Simulation summary

Q: What does r²SCAN ΔSCF give for a Zn atom (neighbours O at 1.89, 1.98, 2.00 and 2.03 Å; nearest metal Zn at 2.61 Å) in a-InZnO (In:Zn = 1:3) (defect-free, melt-quenched sample 2) (remark: not checked against measurements; a learned potential made the glass)?
A: The core-level Zn 2p binding-energy shift (relative to its element's mean in the defect-free film) is 0.05 eV.

Task: estimate the r²SCAN on r²SCAN+rVV10 geometries result for a surface Ir atom (bonded to 9 Ir, and to N of the adsorbate; 0.2 Å above the adsorbate-free surface's top heavy atom; one of 2 alike) beside intact adsorbed Hf(NMe2)4 on clean (111) surface of iridium (surface concentration Γ = 0.98 nm⁻²).
Answer: Bader charge of Ir (ground state) 0.13 e and Bader charge of Ir (with the core hole, counting its charge) -0.03 e

Q: What does HSE06 give for a regular C-C bond with added 2 F near the interface of SiO2 on the polar faces of 4H-SiC (model 4) (1.1 Å from the SiO2/4H-SiC(0001) Si-face interface (interface 1), on the 4H-SiC side) (remark: one site in one model; the defect moves or rebonds away from this site; not checked against measurements)?
A: The binding energy (positive if bound) relative to 2 separate atoms of interstitial F 7.2 Å into the 4H-SiC (Fermi level at the VBM of 4H-SiC) is 4.52 eV and the binding energy (positive if bound) relative to 2 separate atoms of interstitial F 7.2 Å into the 4H-SiC (Fermi level at mid-gap of 4H-SiC) is 5.38 eV.

Q: What does ωB97M-V//ωB97X-D3(BJ) give for the gas-phase dissociative electron attachment e⁻ + Ta(NMe2)5 → Ta(NMe2)4⁻ + NMe2 (remark: not checked against measurements)?
A: The thermochemical threshold energy at 0 K is 3.11 eV.

Q: What does HSE06 give for an Al_{Zn}-O_{i} pair in monoclinic IGZO (InGaZnO4) (space group P2/m) (cation-ordered structure, lowest-energy configuration for each charge state) (remark: not checked against measurements)?
A: The lowest principal value of the elastic dipole (positive if it expands the crystal) (charge -1, Fermi level at the valence band top) is -0.5 eV, the middle principal value of the elastic dipole (positive if it expands the crystal) (charge -1, Fermi level at the valence band top) is 11.3 eV and the highest principal value of the elastic dipole (positive if it expands the crystal) (charge -1, Fermi level at the valence band top) is 13.3 eV.

Q: What does LAK on r²SCAN geometries give for an O atom (bonded to 3 Ga; 2.37 Å from the defect) at an O vacancy (charge +2; the missing O was bonded to 3 Ga; nearest metals Ga at 2.4 Å, Ga at 2.4 Å, Ga at 3.0 Å, Ga at 3.2 Å and Ga at 3.5 Å) in a-Ga2O3 (remark: such values missed their lab check; a learned potential made the glass; includes a lasting rearrangement of the glass)?
A: The quadrupole coupling C_Q of ¹⁷O is 5.02 MHz.

Q: What does CCSD(T)//ωB97X-D3(BJ) give for the ZrH2F⁺ + F + 2e⁻ channel in electron ionization of gaseous ZrH2F2 (remark: not checked against measurements)?
A: The thermochemical threshold energy at 0 K is 14.49 eV.

Q: What does ωB97M-V/SMD//B3LYP-D4 with 12 explicit outer waters give for [Ta(O2)(OH)3(H2O)2] = [Ta(O2)(OH)4(H2O)]⁻ + H⁺ in aqueous solution (ligand, in any protonation state: peroxide) (remark: this method missed its lab check; the method's mean absolute error on like measurements is 1.6 log units)?
A: The pKa at 25 °C is 4.0 and the standard Gibbs energy of reaction at 25 °C is 22.8 kJ/mol.

Q: What does PBE0-D3(BJ)/SMD//B3LYP-D4 give for the aqueous cleavage of the B-O bond of B(OH)2-OSi(OH)3 (a cluster model of borosilicate glass) by water (helped by acetic acid) (3 further explicit waters, etchant at 1 mol/L, associative path) (remark: this method missed its lab check; in ωB97M-V/SMD it lies below a neighboring minimum, so is no barrier from that side)?
A: The Gibbs energy of the second transition state relative to the separated reactants (2 H transfers, 25 °C) is 32.2 kJ/mol.

Task: estimate the HSE06 result for Sb_{Ti} in anatase titanium dioxide (remark: this method missed its lab check).
Answer: highest stable charge 1 e and lowest stable charge 0.00 e

Q: What does r²SCAN+SOC + Boltzmann transport with a constant relaxation time give for orthorhombic LuNiGa (space group Pnma) (r2SCAN-relaxed structure, b < a < c) (remark: the same calculation in r2SCAN missed its lab check on Hall coefficients for a constant mean free path; so anisotropic that a polycrystal's value can lie far from the mean)?
A: The ordinary weak-field Hall coefficient at 295 K (negative if electron-like) (field along a) is 0.010 ×10⁻¹⁰ m³/C, the ordinary weak-field Hall coefficient at 295 K (negative if electron-like) (field along b) is -4.33 ×10⁻¹⁰ m³/C, the ordinary weak-field Hall coefficient at 295 K (negative if electron-like) (field along c) is -0.192 ×10⁻¹⁰ m³/C and the ordinary weak-field Hall coefficient at 295 K (negative if electron-like) (averaged over directions) is -1.51 ×10⁻¹⁰ m³/C.

Q: What does r²SCAN+rVV10 give for the reaction C2H3O2* + H2 → AcOH + H* at a full inhibitor layer of acetic acid (bound by AcOH + OH* → C2H3O2* + H2O; 0.7 per nm²) on methylated amorphous SiO2 (a model of SiOCH), with 2.8 Si-CH3 and 1.4 OH per nm² (1.45 nm² cell) (remark: one patch of a glass that a learned potential made; the slab may have a lower form)?
A: The Bader charge of the reacting Si atom at the transition state is 3.30 e.